Simulation summary

Formula  Symmetry  Theory  Remark  ΔE_f [eV per atom]
ilmenite-type calcium stannate  -  r²SCAN  -  -2.5
RbPtO6I  P312  GGA-PBEsol  -  -0.8
orthorhombic Be2 Cd3 S1 Se4  #44  mBEEF  doubtful: it includes the strain energy of another functional's geometry  -0.7
monoclinic Pt-Au-Sn compound Pt4AuSn  #11  HSE  doubtful: it includes the strain energy of another functional's geometry  -0.3
orthorhombic Hf-Ga compound Hf5Ga  #65  SCAN+rVV10  doubtful: it includes the strain energy of another functional's geometry  -0.2
cubic titanium gallium oxide (Ti6Ga2O)  #225  r²SCAN  -  -1.0
monoclinic Ge1 Pt2 Si2  #11  PET-MAD-S 1.6 (machine-learned potential)  -  -0.4
monoclinic Pb4 S2 Se1 Sn4 Te5  #10  vdW-DF3-opt1  -  -0.4